Calculated properties

Q: What does PBEsol+D3(BJ) give for boron replacing carbon in BaCF (C2/m) (1 in every 8 substituted) (remark: doubtful: it includes the strain energy of another functional's geometry)?
A: The ΔE_sub is 2.08 eV.

Q: What does r2SCAN give for Ta substituting for V in zircon-type ScVO4 (I41/amd) (1 in 6)?
A: The ΔE_sub is -0.59 eV.

Q: What does SevenNet-l3i5 (machine-learned potential) give for indium replacing niobium in L21 NbCo2Al (1 in every 8 substituted)?
A: The ΔE_sub is 0.91 eV.

Q: What does r2SCAN give for aluminum replacing mercury in BeHg3Te4 (P-43m) (1 in every 12 substituted) (remark: doubtful: two programs disagree under PBEsol)?
A: The ΔE_sub is -0.35 eV.

Task: estimate the HSE06 result for germanium replacing niobium (6-fold site) in Nb3B2 (P4/mbm) (1 in every 18 substituted).
Answer: ΔE_sub 3.88 eV

Task: estimate the GAM result for Ag substituting for Zn in ZnMn3O7 (R-3) (1 in 4) (remark: not the ground state; doubtful: it includes the strain energy of another functional's geometry).
Answer: ΔE_sub 3.21 eV

Task: estimate the rev-vdW-DF2 result for cadmium replacing tin (6-fold site) in CaSn2 (R-3m) (1 in every 16 substituted).
Answer: ΔE_sub 0.28 eV

Task: estimate the HSE06 result for chlorine replacing fluorine in CaNiF6 (R-3) (1 in every 24 substituted).
Answer: ΔE_sub 2.02 eV

Task: estimate the r2SCAN result for magnesium replacing indium in InGa2Sb3 (C2) (1 in every 6 substituted) (remark: doubtful: it includes the strain energy of another functional's geometry).
Answer: ΔE_sub -0.43 eV

Task: estimate the r2SCAN result for lithium replacing lead in clausthalite (lead monoselenide) (1 in every 16 substituted).
Answer: ΔE_sub -0.28 eV

Task: estimate the PET-OMAD-S (machine-learned potential) result for Sb substituting for Si in CoNi3Si8 (Fmmm) (1 in 16).
Answer: ΔE_sub 2.00 eV

Task: estimate the HSE06 result for niobium replacing titanium (next to 6 Ge, 4 Si, 2 Ti and 2 W) in Ti3WGe4Si4 (P2) (1 in every 6 substituted).
Answer: ΔE_sub 0.29 eV

Q: What does HSE06+D3(BJ) give for nitrogen replacing sulfur in 1T-niobium(IV) sulfide (1 in every 18 substituted)?
A: The ΔE_sub is 1.02 eV.

Task: estimate the HSE06 result for titanium replacing niobium (next to 9 Nb and 5 Ta) in Ta2Nb5 (C2/m) (1 in every 20 substituted).
Answer: ΔE_sub 0.17 eV

Q: What does PBEsol give for silicon replacing gallium (site 4 of 5) in Ga5Al3N5P3 (P3m1) (1 in every 15 substituted)?
A: The ΔE_sub is 0.08 eV.

Task: estimate the r2SCAN+D3(BJ)-ATM result for mercury replacing gallium in BaSr2Ga2Al3 (P63/mmc) (1 in every 8 substituted) (remark: doubtful).
Answer: ΔE_sub 0.09 eV

Q: What does r2SCAN+SOC give for tellurium replacing selenium in a sheet of cobalt monoselenide (CoSe) (1 in every 18 substituted) (remark: doubtful: it includes the strain energy of another functional's geometry)?
A: The ΔE_sub is 0.46 eV.

Task: estimate the MACE-MPA-0 (machine-learned potential) result for lead replacing indium in SrLa2InN (P2/m) (1 in every 6 substituted).
Answer: ΔE_sub -0.51 eV

Task: estimate the r2SCAN result for sodium replacing gold in A15 V3Au (1 in every 8 substituted).
Answer: ΔE_sub 4.53 eV

Q: What does PBEsol give for silicon replacing aluminum (5-fold site) in Ca2MgZn4Al3 (C222) (1 in every 9 substituted)?
A: The ΔE_sub is -0.44 eV.

Q: What does r2SCAN give for cadmium replacing aluminum (next to 8 Al, 2 Cu and 2 Ti) in TiAgCuAl9 (P4mm) (1 in every 36 substituted)?
A: The ΔE_sub is 0.55 eV.

Task: estimate the HSE06 result for indium replacing tantalum (site 1 of 2) in 6R-tantalum disulphide (1 in every 8 substituted) (remark: doubtful: it includes the strain energy of another functional's geometry).
Answer: ΔE_sub 2.85 eV

Q: What does LDA give for tellurium replacing selenium (site 1 of 3) in Sc6SbSe5 (C2/m) (1 in every 20 substituted) (remark: doubtful: it includes the strain energy of another functional's geometry)?
A: The ΔE_sub is 1.24 eV.

Q: What does HSE06 give for silver replacing magnesium (site 5 of 7) in Mg14ZrAl (Amm2) (1 in every 28 substituted)?
A: The ΔE_sub is -0.40 eV.

Task: estimate the HSE06 result for gold replacing silver in KAgF6 (R-3m) (1 in every 4 substituted) (remark: doubtful: it includes the strain energy of another functional's geometry).
Answer: ΔE_sub -1.99 eV

Q: What does r2SCAN give for mercury replacing thallium (9-fold site) in GdTl9Te6 (I4/m) (1 in every 18 substituted)?
A: The ΔE_sub is 0.93 eV.

Q: What does r2SCAN give for palladium replacing nickel (next to 6 Fe and 6 Ni) in Fe2Ni7 (P-31m) (1 in every 21 substituted)?
A: The ΔE_sub is 0.31 eV.

Task: estimate the PBEsol result for mercury replacing aluminum (site 2 of 2) in D022 vanadium trialuminide (1 in every 27 substituted).
Answer: ΔE_sub 0.97 eV

Q: What does PBEsol give for Sn substituting for Sb in In3AlP2Sb2 (Cmm2) (1 in 8)?
A: The ΔE_sub is 0.84 eV.

Q: What does HSE06 give for Sc substituting for Au in Au (Fm-3m) (1 in 27)?
A: The ΔE_sub is -2.26 eV.

Task: estimate the r2SCAN result for osmium replacing uranium in Ba2UZnO6 (Fm-3m) (1 in every 4 substituted).
Answer: ΔE_sub 8.78 eV

Task: estimate the PBEsol result for zinc replacing indium (site 1 of 4) in In4GaP2Sb3 (P1) (1 in every 16 substituted) (remark: doubtful).
Answer: ΔE_sub 0.22 eV